DFT results

Compound & System & Theory & Remark & ΔE_sol (host + bixbyite Y2O3 → doped host + monoclinic HfO2) [eV per Y] & Absolute value of the change in the vacuum potential jump on dopant incorporation [eV] \\
\hline
a free-standing (001) film of 6 cation layers cut from antipolar orthorhombic (Pbca) HfO2 & indexed on a 10.0 × 5.2 × 5.0 Å cell, bare, doped with 2 Y for Hf and 1 O vacancy per 52 Å² cell, dopants in the middle layers & PBEsol on r2SCAN+rVV10 geometries & not checked against measurements; includes a rearrangement of a face & 0.313 & 1.08 \\